Computed values

At the PW6B95-D3(BJ)//ωB97X-D3(BJ) level, an intermediate of the gas-phase protolysis Ir(hfac)(CO)2 + HI → IrI(CO)2 + Hhfac (singlet, whose only reacting bonds are the old Ir-O and the new Ir-I; Hhfac: hexafluoroacetylacetone (enol), hfac: hexafluoroacetylacetonate) (remark: not checked against measurements) shows an enthalpy at 298 K relative to the separated reactants of -61.5 kJ/mol. According to RPBE at r2SCAN's lattice, an Al interstitial in wurtzite AlN [P63mc] (charge +3, Cs symmetry, local vibrational mode: the 2nd highest of 2, mostly of atoms other than the defect's Al, in a phonon gap) (remark: its lab check passed, but had no case like this) has a harmonic wavenumber of 592 cm-1. At the harmonic transition-state theory on r2SCAN+rVV10//rev-vdW-DF2 level, the reaction Rh(EtCp)(cod)* + H* → Rh(cod)* + EtCpH* on Rh(211) (EtCpH: 1-ethylcyclopentadiene, cod: 1,5-cyclooctadiene) (remark: the same calculation in rev-vdW-DF2 missed its lab check on barriers; an adsorbate's ring lies on the surface, and has nearly left its metal; the saddle is only one stage's, and another may be higher; a lower path, on which other bonds change too, may exist; the barrier may be far too high, as the path may not begin at the reactant's lowest pose; DFT didn't follow the whole path; the slab's lower magnetic state isn't used) shows a log10 of the forward rate constant in s⁻¹ (200 °C, per site at unit coverages) of 0.7, a log10 of the forward rate constant in s⁻¹ (300 °C, per site at unit coverages) of 2.8 and a log10 of the forward rate constant in s⁻¹ (400 °C, per site at unit coverages) of 4.3. At the r2SCAN-D4/SMD//B3LYP-D4 level, F⁻ attack on a MoO2(OH)-OMoO2OH cluster representing MoO3 with Mo–O bond rupture in aqueous medium (no added explicit waters, c(etchant) = 1 mol dm⁻³, path starting with coordination of the new group to the metal) (remark: this method missed its lab check; the vibrations don't confirm a saddle; the metal has fewer neighbors than in many solids, so may react far more easily than its film; the metal may hold too few waters; with so few waters the barrier may be far off; ωB97M-V's barriers on metals are below measured ones; forms with a further bridge, which can be much lower, were left out) shows a Gibbs energy barrier at 25 °C (largest rise from the reactants or any minimum reached first) of 19.5 kJ/mol and a log10 of the Eyring rate per bond in s⁻¹ (25 °C, 1 mol/L of etchant) of 9.4.